Simulation summary

## tetragonal Ca2Ir2In(1 0 0) surface (P4/mbm), 6.9 Å thin film
DFT (r2SCAN) results
electronic density of states near the Fermi level (within about 0.2 eV): 0.627 states/eV per atom

## MoVS4, neutral S vacancy (next to 2 Mo and 1 V) in a sheet, 36-atom cell, from the pure elements
DFT-PBEsol results
energy of formation: 2.52 eV

## Fr2TaOCl5 (I4mm)
r2SCAN+D3(BJ)-ATM results
calculated bandgap: 3.22 eV

## rhombohedral Au4CuInSn6 (R3), neutral missing tin atom (site 1 of 2), 24-atom supercell
r2SCAN+SOC results
electronic density of states near the Fermi level (within about 0.4 eV): 0.376 states/eV per atom

## orthorhombic Sc3RhGaAl2Ge2 (Amm2)
PBEsol+DMFT results
largest persistent d-electron local moment in the paramagnet: 0.034 Bohr magnetons
instantaneous d-shell moment (maximum over sites): 1.151 Bohr magnetons
quasiparticle mass enhancement: 1.009

## hexagonal Pd5Al3 (P63/mcm), neutral missing palladium atom (8-fold site), 32-atom supercell
DFT (r2SCAN) results
average outward relaxation of the first-neighbor shell around the defect: -0.091 Å
largest displacement of a host atom: 0.128 Å

## tetragonal Hf3Ge2 (P4/mbm), palladium substituting for germanium, 1 of 12 replaced
vdW-DF2 results
electronic density of states near the Fermi level (within about 0.4 eV): 0.733 states/eV per atom

## orthorhombic ZrGeSeTe3 (Cmc21)
HSE06+D3 results
calculated bandgap: 1.04 eV

## Mn2CoO6, two-dimensional crystal
DFT (r2SCAN) results
calculated max. energy gap near E_F: 0.851 eV
calculated energy of the lowest unoccupied state relative to the highest occupied state: 0.851 eV

## cotunnite lead chloride(0 0 1) surface (Pnma), 19.9 Å thin film
DFT (r2SCAN) results
electron affinity: 4.08 eV

## orthorhombic Zr3Sn(0 0 1) surface (Cmcm), 7.7 Å thin film
DFT (r2SCAN) results
WF: 4.01 eV

## tetragonal Pd5SnSe (P4/mmm)
rev-vdW-DF2 results
electronic density of states near the Fermi level (within about 0.4 eV): 0.574 states/eV per atom

## tetragonal triuranium silicide
DFT-PBEsol results
electronic density of states near the Fermi level (within about 0.2 eV): 2.112 states/eV per atom

## monoclinic Cs2ZrCl4Br2(1 1 0) surface (C2/m), 12.7 Å thin film
DFT (r2SCAN) results
surface energy: 0.12 J m-2

## NaTcCl6 (R-3m)
DFT (r2SCAN) results
electronic density of states near the Fermi level (within about 0.4 eV): 1.000 states/eV per atom

## tetragonal LaYSbO2 (I4mm), neutral lanthanum on the yttrium site, 25-atom cell, μ_i = μ_i(pure element)
SevenNet-l3i5 (machine-learned potential) results
energy of formation: -0.22 eV